Computed values

When Cl substituting for S in TaMoS2Se2 [P-6m2] (1 in 8) is calculated with DFT (LDA), the D(E) averaged from about 0.4 eV below to about 0.4 eV above E<sub>F</sub> is 0.297 states/eV per atom. When tetragonal Y<sub>3</sub>InP<sub>2</sub>N<sub>2</sub> [P4/mmm, tetragonal] is calculated with DFT-PBEsol, the calculated bandgap energy is 0.00 eV. When trigonal InBP<sub>2</sub> [P3m1, trigonal] is calculated with DFT-PBE, the atomic volume is 18.4 Å³/atom. When Y-site Sc (ScY) in tetragonal YB<sub>2</sub>C<sub>2</sub> [P4/mbm, tetragonal] (1 in 8) is calculated with DFT-r2SCAN, the D(E) averaged from about 0.4 eV below to about 0.4 eV above E<sub>F</sub> is 0.170 states/eV per atom.